At the SCAN+rVV10 level, Cd₆TeSe₅ in Cm, no. 8 shows a CBM effective mass of 0.08 mₑ.